{"compound": "orthorhombic TlF", "space_group": "Pbcm, no. 57", "measured": "formation enthalpy = -325 kJ/mol (298 K)", "method": "rev-vdW-DF2", "energy of formation [eV/atom]": -1.78}
{"compound": "Al3B4", "space_group": "Immm", "method": "DFT-r2SCAN", "energy of formation [eV/atom]": 0.04}